compound; symmetry; case; experiment; theory; remark; result
Hf4AsGeN2; P-6m2; -; -; DFT-LDA; -; average DOS within approximately ±0.2 eV of the Fermi level 0.288 states/eV per atom
Ge2Pb7C; R3m; -; -; DFT-LDA; -; average DOS within approximately ±0.2 eV of the Fermi level 0.188 states/eV per atom
LaPdSi; I41md; -; -; rev-vdW-DF2; -; average DOS within approximately ±0.2 eV of the Fermi level 0.619 states/eV per atom
MgPt6Si; P4/mmm; -; -; DFT (r2SCAN); -; average DOS within approximately ±0.2 eV of the Fermi level 0.610 states/eV per atom
hexagonal close-packed Li; -; -; "Li (bcc, Im-3m): Young's modulus = 11.7 GPa; Li (β (bcc, A2), Im-3m): shear modulus = 4.2 GPa"; DFT (PBEsol); -; "average DOS within approximately ±0.2 eV of the Fermi level 0.491 states/eV per atom; ⟨vF⟩ 7.623 10⁵ m/s; Hill shear modulus 4.73 GPa; Young's modulus (Voigt–Reuss–Hill average) 12.72 GPa; C11 21.19 GPa; C12 15.50 GPa"
V2AuC; R3m; -; -; DFT (PBEsol); -; "average DOS within approximately ±0.2 eV of the Fermi level 0.616 states/eV per atom; ⟨vF⟩ 3.061 10⁵ m/s; Hill shear modulus 94.51 GPa; Young's modulus (Voigt–Reuss–Hill average) 246.8 GPa; C11 361.3 GPa; C12 127.7 GPa"
ScAuGe; P63mc; [11-20] axis strained uniaxially by -0.5%; -; hybrid DFT (HSE06); -; "average DOS within approximately ±0.2 eV of the Fermi level 0.221 states/eV per atom; E_strain 0.202 meV/atom; σ (uniaxial, tension positive) -0.681 GPa"
MgW4AlC2; P-6m2; -; -; DFT (r2SCAN); -; average DOS within approximately ±0.2 eV of the Fermi level 0.535 states/eV per atom
Ti5Cr; P4/mmm; -; -; mBEEF; -; average DOS within approximately ±0.2 eV of the Fermi level 1.679 states/eV per atom
CoMo3; Immm; -0.5% uniaxial strain along [001]; -; r2SCAN+rVV10; -; "average DOS within approximately ±0.2 eV of the Fermi level 0.748 states/eV per atom; ⟨vF⟩ 4.577 10⁵ m/s; spin polarization near the Fermi level 6.66 %; maximum local spin moment 1.828 μB; E_strain 0.303 meV/atom; σ (uniaxial, tension positive) -1.168 GPa"
BaLaGa2O6; Fm-3m; -; -; DFT (PBEsol); -; "average DOS within approximately ±0.2 eV of the Fermi level 0.930 states/eV per atom; Hill shear modulus 56.87 GPa; Young's modulus (Voigt–Reuss–Hill average) 153.0 GPa; C11 256.7 GPa; C12 118.2 GPa; C44 49.84 GPa"
white tin (Sn); -; (100) in-plane biaxial strain of +1.6%; -; OFR2; -; "average DOS within approximately ±0.2 eV of the Fermi level 0.467 states/eV per atom; ⟨vF⟩ 12.46 10⁵ m/s; E_strain 3.282 meV/atom; average in-plane stress (tensile positive) 1.120 GPa"
Fe2CrCSn; P4/mmm; [001] axis strained uniaxially by +3%; -; hybrid DFT (HSE06); -; "average DOS within approximately ±0.2 eV of the Fermi level 0.280 states/eV per atom; spin polarization near the Fermi level 18.18 %; maximum local spin moment 3.350 μB"
Sn3Si4C3; R3m; +1% biaxial strain in the (0001) plane; -; DFT-LDA; doubtful; average DOS within approximately ±0.2 eV of the Fermi level 0.206 states/eV per atom
Cu4ZnAl; C2/m; -; -; WC; -; average DOS within approximately ±0.2 eV of the Fermi level 0.272 states/eV per atom
Nb3Mo3NiAl; Pmm2; -; -; HISS; -; average DOS within approximately ±0.2 eV of the Fermi level 0.814 states/eV per atom